Within r2SCAN+rVV10, CsRhP (space group P4/nmm) (no spin) is found to have a crystallographic density Dx of 4.71 g cm⁻³, a cohesion energy of 4.11 eV per atom and a D(EF) of 0.544 per eV per atom.

(ClO2)SbF6 (space group P2/c) was studied in r2SCAN+rVV10, where its crystallographic density Dx equals 3.62 g cm⁻³, its formation energy ΔEcp relative to the most competing phases equals -25 meV/atom and its cohesion energy equals 3.17 eV per atom.

La5Ru2Pb (space group I4/mcm) was studied in PBE, where its crystallographic density Dx equals 7.77 g cm⁻³, its formation energy ΔEcp relative to the most competing phases equals -30 meV/atom, its cohesion energy equals 5.09 eV per atom and its D(EF) equals 1.12 per eV per atom.

chalcopyrite lithium gallium telluride was studied in r2SCAN, where its crystallographic density Dx equals 4.58 g cm⁻³, its formation energy ΔEcp relative to the most competing phases equals -30 meV/atom and its cohesion energy equals 2.98 eV per atom.

NaRuP (space group P4/nmm) was studied in r2SCAN, where its crystallographic density Dx equals 4.87 g cm⁻³, its formation energy ΔEcp relative to the most competing phases equals -94 meV/atom, its cohesion energy equals 4.27 eV per atom and its D(EF) equals 0.21 per eV per atom.

Pb(OH)3 (space group P1) was studied in r2SCAN, where its crystallographic density Dx equals 5.88 g cm⁻³, its formation energy ΔEcp relative to the most competing phases equals 15 meV/atom and its cohesion energy equals 3.67 eV per atom.

UFe4P12 (space group Im-3) was studied in r2SCAN, where its crystallographic density Dx equals 5.95 g cm⁻³, its formation energy ΔEcp relative to the most competing phases equals -38 meV/atom and its cohesion energy equals 4.36 eV per atom.

CsCr3Sb5 (space group Amm2) was studied in r2SCAN, where its crystallographic density Dx equals 5.71 g cm⁻³, its formation energy ΔEcp relative to the most competing phases equals 104 meV/atom, its cohesion energy equals 2.80 eV per atom and its D(EF) equals 0.60 per eV per atom.

RbKGe2Cl6 (space group Pm) was studied in r2SCAN+rVV10, where its crystallographic density Dx equals 2.80 g cm⁻³, its formation energy ΔEcp relative to the most competing phases equals 1 meV/atom and its cohesion energy equals 3.33 eV per atom.

La2MoO6 (space group I-42m) was studied in r2SCAN+D4, where its crystallographic density Dx equals 5.27 g cm⁻³ and its formation energy ΔEcp relative to the most competing phases equals 91 meV/atom.

Cs3LaF6 (space group R-3) was studied in r2SCAN, where its crystallographic density Dx equals 4.18 g cm⁻³, its formation energy ΔEcp relative to the most competing phases equals 26 meV/atom and its cohesion energy equals 4.63 eV per atom.

Within r2SCAN+rVV10, cesium hexafluorohafnate (space group P-3m1) is found to have a crystallographic density Dx of 5.48 g cm⁻³, a formation energy ΔEcp relative to the most competing phases of -40 meV/atom and a cohesion energy of 5.27 eV per atom.